r²SCAN run on La3Au2Ga4 intermetallic [C2/m] finished: La 5d partial density of states at the Fermi level per eV per La atom = 0.81, La 4f partial density of states at the Fermi level per eV per La atom = 0.074, Au 5d partial density of states at the Fermi level per eV per Au atom = 0.057, Ga 4s partial density of states at the Fermi level per eV per Ga atom = 0.026, Ga 4p partial density of states at the Fermi level per eV per Ga atom = 0.27
r²SCAN run on Ti3ZnAl2 intermetallic [P4/mmm] finished: volume-normalized absorption cross section of a small nanosphere in water (400–700 nm) = 16 μm²/μm³, volume-normalized absorption cross section of a small nanosphere in water (700–1350 nm) = 6.0 μm²/μm³